First-principles data

compound	symmetry	case	theory	remark	result	experiment
rhombohedral V2O3	-	-	PBEsol+SOC	-	density of states within about 0.2 eV of the Fermi energy 0.674 states/eV per atom; largest on-site spin moment 1.147 μ_B; magnitude of the largest atomic orbital magnetic moment 0.019 μ_B	ordered moment 1.2 μB (for V)
AgAl	I41/amd	fixed AgIn cell	LDA	-	density of states within about 0.2 eV of the Fermi energy 0.388 states/eV per atom	-
Cu3Ge	Pm-3m	-	WC	-	density of states within about 0.2 eV of the Fermi energy 0.312 states/eV per atom; Fermi-surface average of vF 9.778 10⁵ m/s	-
In2SiS	R-3m	-	HSE06	-	density of states within about 0.2 eV of the Fermi energy 0.333 states/eV per atom; Fermi-surface average of vF 9.375 10⁵ m/s	-
C2Si3	Cm	-	LDA	doubtful	density of states within about 0.2 eV of the Fermi energy 0.224 states/eV per atom	-
Ru2CuAl3	Pm	fixed Ag2CuAl3 cell	LDA	-	density of states within about 0.2 eV of the Fermi energy 0.793 states/eV per atom	-
NbZn2Si	P4/mmm	-	optB88-vdW	-	density of states within about 0.2 eV of the Fermi energy 0.514 states/eV per atom; Fermi-surface average of vF 5.414 10⁵ m/s	-
Ti2AlN	R3m	-	MVS	-	density of states within about 0.2 eV of the Fermi energy 0.425 states/eV per atom; Fermi-surface average of vF 3.952 10⁵ m/s	-